Simulation summary

CH3C(C)CHC(C)CH3(ads) on O-precovered Ru(0001) with an O areal density of 9.8 × 10^14 cm⁻², slab cell with a surface area of 1.02 nm² | RPBE//rev-vdW-DF2 (remark: the same calculation in rev-vdW-DF2 missed its lab check on clean surfaces) | formation energy (against CH4(g) and H2(g)): 8.51 eV | change in adsorption energy from the clean surface (positive if weaker): 1.37 eV
α-arsenic tritelluride, As-site Cr, Wyckoff position 4i, 6-fold coordinated by Te, average bond length 2.87 Å | DD-RSH-CAM (remark: spin-orbit coupling matters here, and is left out; less sure for a partly filled d or f shell; a charge may not be stable; this method missed its lab check) | transition level above valence band (0/-1): 0.54 eV | transition level below conduction band (0/-1): 0.07 eV
dissociation of adsorbed SiFI3 into adsorbed SiFI2 and an adsorbed I atom on Si-terminated IrSi(011) (axes b < a < c) | RPBE//rev-vdW-DF2 (remark: not checked against measurements) | reaction energy (each species adsorbed separately): -1.85 eV
HfO2:Ta,N (Pbcn, Ta cation fraction 12.5%, N anion fraction 6.25%), stress-free, Hf28Ta4O60N4 SQS supercell, one configuration | r2SCAN (remark: not checked against measurements) | computed band gap (counting any defect levels): 4.0 eV
gaseous MoO2Cl(OtBu), name: (tert-butoxo)chlorodioxomolybdenum | ωB97X-D3(BJ) | shortest Mo-O distance (center to ligand): 1.670 Å | longest Mo-O distance (center to ligand): 1.833 Å | Mo-Cl distance: 2.266 Å | smallest Cl-Mo-O angle: 109 degrees | largest Cl-Mo-O angle: 110 degrees | smallest O-Mo-O angle: 108 degrees
gaseous Se(OH)(OMe), name: hydroxo(methoxo)selenium | ωB97X-D3(BJ) | shortest Se-O distance (center to ligand): 1.770 Å | longest Se-O distance (center to ligand): 1.784 Å | O-Se-O angle: 100 degrees
an isolated pair of neutral H and La atoms, lowest electronic state found, relative to the separate atoms | scalar-relativistic Hartree-Fock (remark: not checked against measurements) | interaction energy (0.25 Å apart): 751.0 eV | interaction energy (0.3 Å apart): 504.0 eV | interaction energy (0.35 Å apart): 352.6 eV | interaction energy (0.4 Å apart): 256.8 eV | interaction energy (0.45 Å apart): 193.4 eV | interaction energy (0.5 Å apart): 149.3 eV
transition state for the gas-phase silylation reaction TiF4 + SiH2Cl2 → Ti(SiHCl2)F3 + HF, singlet pathway | ωB97X-D3(BJ) | magnitude of the imaginary frequency: 808 cm-1 | Ti-H distance (additional bond between the two reactants): 1.95 Å | Ti-H Mayer bond order (additional bond between the two reactants): 0.17 | total Hirshfeld charge on the first reactant's atoms: -0.10 e
bare Cu(111), reaction MoCl5 → MoCl4* + Cl* at a full inhibitor layer of butylphosphonic acid (bound by BuPO3H2 → PC4H10O3* + ½ H2; 5.4 per nm²), 1.48 nm² cell, gas at 10 Pa | transition-state theory on optB88-vdW//r²SCAN+rVV10 (remark: not checked against measurements; a higher saddle may lie on the way; a lower path may exist; from a constrained structure, not a true saddle; the adsorbed precursor is ionized, so this holds only at about one per cell; the inhibitors move aside, over an unknown barrier; the top may be a constrained point on the way into the layer; with estimated vibrations) | Arrhenius activation energy of the reaction from the adsorbed state (400 °C): 3.47 eV | log10 of the rate constant of the reaction from the adsorbed state in s⁻¹ (400 °C): -13.2 | log10 of the forward rate per site in s⁻¹, ignoring the reverse reaction (400 °C): -19.8
Mo(110) with one threefold-site O atom per two top-layer Mo atoms (2×1 periodicity), C atom (bonded to 2 H and 2 C; C-C 1.52 to 1.53 Å) of intact adsorbed HexSH, at a coverage of 0.89/nm² | PBEsol ΔSCF on r²SCAN+rVV10 geometries (remark: its lab check passed, but had no case like this; at best metastable, as a reacted form is lower; the hole is probably overscreened in this small cell) | core-level C 1s binding energy (from the Fermi level, calibrated to one measured line): 285.45 eV
reaction 2 Ru(chd)(CO)3(g) + 3 SiH3N(CH3)2(g) → Ru2Si3(s) + 2 C6H6(g) + 3 CH3NCH2(g) + 6 CO(g) + 8 H2(g), chd: 1,3-cyclohexadiene | ωB97M(2) with measured sublimation enthalpies and rev-vdW-DF2's formation energy of the solid (remark: the same calculation in ωB97M-V missed its lab check) | reaction enthalpy at 298 K: 4.69 eV
T-phase (P42/nmc) HfO2 (001) film with 6 layers of metal ions and vacuum on both sides, 1 adsorbed HF per face per 25 Å² surface unit cell, indices based on a 3.6 × 3.6 × 5.2 Å unit cell | one-shot HSE06 on r²SCAN+rVV10 orbitals and geometries (remark: not checked against measurements; the film left that phase as it relaxed, and what it became depends on the search) | excess energy per surface area (mean of both faces, relative to the crystal and free HF at 0 K): -0.312 J/m² | energy relative to the bulk monoclinic (P21/c) phase and free HF at 0 K: 72.9 meV per cation | energy change from the bare film (per HF taken up, negative if favorable): -2.610 eV
amorphous GaZnO_x (Ga/Zn = 1/1), O atom (bonded to 1 Ga and 2 Zn; 3.73 Å from the defect) at interstitial H (charge -1; as a hydroxyl; nearest metals Ga at 2.2 Å, Ga at 2.4 Å, Zn at 2.4 Å, Zn at 2.6 Å and Zn at 2.7 Å) | HSE06 on r²SCAN geometries (remark: such values missed their lab check; a learned potential made the glass; metals trap two of the electrons, and in HSE06 such forms are almost never as stable as charge +1; includes a lasting rearrangement of the glass) | quadrupole coupling C_Q of ¹⁷O: 5.01 MHz
electron-induced dipolar dissociation of gaseous MoSCl into Cl⁻ and MoS⁺ | PBE0-D3(BJ)//ωB97X-D3(BJ) (remark: not checked against measurements) | thermochemical threshold energy at 0 K: 8.29 eV
amorphous In-Ga-Zn-O (In:Ga:Zn = 1:1:2), O atom (neighbours Zn at 1.92 Å (which has 4 O), Zn at 1.96 Å (3 O), In at 2.17 Å (5 O), In at 2.29 Å (6 O); 3.41 Å from the defect) at an O vacancy holding one H (charge -1; as H on metal; the missing O was bonded to 1 In, 1 Ga and 2 Zn; nearest metals Zn at 1.9 Å, Zn at 1.9 Å, In at 2.5 Å, Ga at 2.9 Å and In at 3.4 Å) | r²SCAN ΔSCF (remark: not checked against measurements; a learned potential made the glass; it may ionize in a larger cell; metals trap two of the electrons, and in HSE06 such forms are almost never as stable as charge +1; includes a lasting rearrangement of the glass; without the cell's charged background, about 0.2 eV higher per unit of positive charge) | core-level O 1s binding-energy shift (relative to its element's mean in the defect-free film): -0.36 eV
clean Ir(111), S atom (bonded to H and C, and to Ir of the surface) of intact adsorbed EtSH, at a coverage of 0.98/nm² | RPBE ΔSCF on r²SCAN+rVV10 geometries (remark: its lab check passed, but had no case like this) | core-level S 2p3/2 binding energy (from the Fermi level, calibrated to one measured line): 163.57 eV
an isolated pair of neutral P and Br atoms, lowest electronic state found, relative to the separate atoms | scalar-relativistic LDA (remark: not checked against measurements) | interaction energy (0.2 Å apart): 9853.7 eV | interaction energy (0.25 Å apart): 6096.0 eV | interaction energy (0.3 Å apart): 3951.8 eV | interaction energy (0.35 Å apart): 2690.6 eV | interaction energy (0.4 Å apart): 1917.3 eV | interaction energy (0.45 Å apart): 1416.7 eV
Ag at the coincidence interface of Cu(111) with N-terminated WC-type TaN(0001), one solute atom per 0.66 nm², matched at 4:3 surface cells, rotated by 30°, TaN strained by -0.6% and -0.6% | RPBE (remark: the same calculation in r2SCAN missed its lab check; an idealized interface, with no sites tried inside the TaN; the fracture surfaces are metastable) | Rice-Wang change in the work of separation per solute atom (negative if embrittling) (solute on the TaN fracture surface): -0.24 eV
gas-phase reaction H2O + Si(CH3)(OSiH3)3 → CH4 + Si(OH)(OSiH3)3, second reactant: a molecular model of a methyl; surface modeled: a low-k organosilicate | PW6B95-D3(BJ)//ωB97X-D3(BJ) (remark: not checked against measurements) | activation enthalpy at 298 K (from separated reactants, singlet path): 170.1 kJ/mol
borophosphosilicate glass (Si28B6P4O75, B:P:Si = 3:2:14), reaction P-O + HF → P-F + H-O of one molecule with one P-O bond, at one 1.57 Å bond picked for a low transition state and for a low product, with the attacked P bonded to 4 O, and the leaving O to 1 P and 1 Si at an angle of 151° to the bond | r²SCAN+rVV10 (remark: not checked against measurements; the glass is a bond-switching model) | energy of the molecule beside the bond before it reacts (relative to the free gas and the empty glass): -0.70 eV
wz-Al0.67Sc0.33N with a cation-site In concentration of 4.17%, stress-free, Al30Sc16In2N48 SQS supercell, one configuration | HSE06 | longitudinal sound speed along c at open circuit: 8.51 km/s
amorphous Si3N4 with surface densities of 4.3 NH2 and 4.3 NH per nm², reaction N-H* + MoO2Cl2 → N-MoO2Cl* + HCl at a full inhibitor layer of benzotriazole (bound by benzotriazole + NH2* → C6H4N3* + NH3; 3.4 per nm²), less one molecule per cell,, surface cell area 1.16 nm², p = 10 Pa | transition-state theory on optB88-vdW//r²SCAN+rVV10 (remark: not checked against measurements; its edge-sharing tetrahedra may be unusually reactive; one patch of a glass that a learned potential made; the slab has a lower form; with estimated vibrations) | log10 of the rate constant of the reaction from the adsorbed state in s⁻¹ (400 °C): 1.8
an O vacancy with added 2 H near the interface of amorphous SiO2 on amorphous InGaZnO4 (model 2), 1.7 Å into the amorphous SiO2 from interface 1 | r2SCAN (remark: one site in one model; includes a wider rearrangement of the stack; the passivant doesn't stay bonded at the defect; an unsure charge correction; its depth differs with its charge; not checked against measurements) | passivation reaction energy (negative if exothermic) exchanging atoms with H2 molecules (Fermi level at mid-gap of amorphous InGaZnO4): -3.50 eV
amorphous InZnO_x (In/Zn = 2/1), In atom (bonded to 5 O; 2.68 Å from the defect) at an O vacancy holding two H (charge +2; as one H on metal and a hydroxyl; the missing O was bonded to 4 In; nearest metals In at 2.1 Å, In at 2.2 Å, In at 2.7 Å, In at 3.1 Å and In at 3.5 Å) | r2SCAN (remark: not checked against measurements; a learned potential made the glass; without the cell's charged background, about 0.2 eV higher per unit of positive charge; with the core hole its sign may differ) | initial-state In 1s binding-energy shift (relative to its element's mean in the defect-free film): 0.31 eV | initial-state In 1s binding-energy shift (relative to the same atom without the defect): 0.36 eV
reactant complex (RC) for the ligand-exchange reaction Rh(CH2CHCH2)(CO)2 + Si2H6 → RhH(CO)2 + CH2CHCH2SiH2SiH3 in the gas phase, spin multiplicity 1 | PBE0-D3(BJ)//ωB97X-D3(BJ) (remark: not checked against measurements) | enthalpy at 298 K relative to the separated reactants: -49.5 kJ/mol
SiF3I* → SiF2I* + F* on Co/Si-terminated CoSi(100) | r²SCAN+rVV10//rev-vdW-DF2 (remark: the same calculation in rev-vdW-DF2 missed its lab check; the path may rise further; only an estimate, as no saddle converged; the slab's lower magnetic state isn't used) | activation barrier from the adsorbed reactant: 0.70 eV | energy of the transition state relative to the gas-phase reactant: -0.14 eV
sapphire (aluminum oxide), Al-site Ru, total magnetic moment 0 μB for q = -1 and 1 μB for q = -2 | DD-r²SCAN (remark: one charge is never the lowest (negative U)) | mass-weighted displacement ΔQ between the charge states (-1/-2): 1.71 amu^½ Å | largest displacement of an atom between the charge states (-1/-2): 0.23 Å
octafluorocyclobutane adsorbed on Si(111), with one H on each top Si atom, associative (non-dissociative) adsorption at 0.87 nm⁻² | rev-vdW-DF2//r²SCAN+rVV10 (remark: not checked against measurements) | adsorption energy (negative if bound): -0.22 eV
titanium on the Al sublattice at the Σ3 (112)[1-10] symmetric tilt grain boundary in NiAl with the CsCl structure, 4.98 solute atoms/nm² | r²SCAN + Landauer transport (remark: this method missed its lab check on pure metals' clean boundaries; may not be converged) | specific resistance added to the clean boundary's: 0.487 fΩ m² | specific resistance: 0.778 fΩ m² | mean electron reflection probability: 44.9 % | Landauer conductance per area: 0.5775 ×10¹⁵ S/m²
Sr-substituted polar orthorhombic Hf0.5Zr0.5O2 with Sr on 6.25% of cation sites and 3.12% of the O sites vacant to compensate it, (111) film, biaxial strain ε = +2%, one quasi-random cation arrangement in a Hf15Zr15Sr2O62 cell | r2SCAN (remark: not checked against measurements; the polar phase is strongly distorted) | mean optical permittivity: 4.73
Al7GaN8 (#8), H at an interstitial site, ordered compound, μi set to the pure elements | rev-vdW-DF2 with HSE06 band edges (remark: a lower state may be missing; not checked against measurements) | formation energy with Fermi level in mid gap: 1.73 eV | most stable charge with Fermi level in mid gap: 1 e
cubic indium(III) oxide, In-site Zr, at the 24d position, 6 × O at ⟨d⟩ = 2.19 Å, all Δμ = 0 relative to the elements | rev-vdW-DF2 with HSE06 band edges (remark: not checked against measurements) | formation energy with Fermi level in mid gap: -6.46 eV | most stable charge with Fermi level in mid gap: 1 e